At the r2SCAN+rVV10 level, a surface O atom (bonded to 3 Hf, and to Mo of the adsorbate; 1.5 Å below the adsorbate-free surface's top heavy atom) beside the adsorbed product of the step O-H* + MoO2Cl2 → O-MoO2Cl* + HCl on surface-hydroxylated m-HfO2(-111) (2.3 OH_t and 2.3 OH_br per nm²) (adsorption density 0.76 nm⁻²) (remark: the product may have lower forms) shows a length of the shortest oxygen–hafnium bond of 2.17 Å, a largest bonded O–Hf distance of 2.23 Å and a surface–adsorbate O–Mo bond length of 2.16 Å.

According to LC-ωPBE-D3(BJ)/SMD//B3LYP-D4, Si–Ge bond cleavage in SiH(GeH3)F-GeH3 (a cluster model of SiGe) by F⁻ in aqueous solution (3 additional explicit water molecules, 1 M etchant, associative mechanism) (remark: this method missed its lab check; ωB97M-V's barriers for Ge and SiGe are far above those from measured etch rates) has a ΔG‡(25 °C, largest rise from reactants or any earlier minimum) of 65.2 kJ mol⁻¹ and a log10(k_Eyring/s⁻¹) per bond at 25 °C with 1 mol/L etchant of 1.4.

At the r2SCAN+rVV10 level, the etch step (*Si)2(*SiH)Si(NH2) + HF(g) → (*Si)2(*SiH)SiF + NH3(g) (HF replacing NH2) on silicon (100)-(2×1) surface whose dimers each carry one NH2 and one H, with NH2 always on the same side of the row (simulation box with 1.18 nm² in-plane area) shows a Δμ per cell along the outward normal (final minus initial surface, any gaseous product removed) of -0.10 e Å.

According to ωB97X-D3(BJ), gaseous IrF4⁺ (triplet, cation of: iridium tetrafluoride) (remark: a ground state's spin is unsure) has a ZPE correction of 0.269 eV, a lowest vibrational frequency in the harmonic approximation of 135 cm-1 and a harmonic wavenumber of the highest-frequency mode of 829 cm-1.

According to r2SCAN with half a core hole, an O atom (neighbours In at 2.13 Å (which has 5 O), Ga at 2.17 Å (5 O), In at 2.21 Å (5 O), In at 2.25 Å (6 O); 2.35 Å from the defect) at an O vacancy (charge +2; the missing O was bonded to 3 In and 1 Zn; nearest metals In at 2.2 Å, In at 2.4 Å, Zn at 2.5 Å, In at 2.5 Å and Zn at 3.1 Å) in amorphous InGaZnO4 (broadened by 1 eV, energy scale aligned to the experimental peak of ZnO) (remark: not checked against measurements; a learned potential made the glass) has an O K-edge XAS peak cross-section (1st of 2 peaks) of 1.04 Mb and an O K-edge XAS peak cross-section (peak 2 of 2) of 0.88 Mb.

At the r2SCAN+rVV10 level, the reaction Si-Si + H2 → Si-H + H-Si of one molecule with one Si-Si bond in hydrogenated amorphous silicon, with 10% H (modelled as H12Si108) (at one 2.33 Å bond picked as typical, with the attacked Si bonded to 4 Si, and the leaving Si to 4 Si at angles of 89°, 111° and 134° to the bond) (remark: barely checked against measurements; a learned potential made the glass; other bonds change too; probably about 0.2 eV too low, to judge by coupled cluster on molecules) shows a barrier height from the molecule's lowest-energy configuration adjacent to the bond of 1.89 eV.

At the ωB97X-D3(BJ) level, the product complex of the gas-phase reaction MoCl5 + Si(OSiH3)3 → MoCl4 + SiCl(OSiH3)3 (triplet; second reactant: a molecular model of an E′ centre, which is a threefold Si with an unpaired electron; surface modeled: silica) shows an entropy relative to the separated reactants at 298 K and 1 bar of -209.4 J/(mol K), a total Hirshfeld charge of the reactant 1 fragment of -0.11 e and a total spin population on the atoms of the first reactant of 1.99.

According to B2GP-PLYP-D3(BJ)//ωB97X-D3(BJ), gaseous RhOF (name: fluorooxorhodium) (remark: not checked against measurements) has an electron affinity at the fixed neutral geometry of 2.56 eV, an AEA of 2.71 eV and an anion vertical electron detachment energy (VEDE) of 2.92 eV.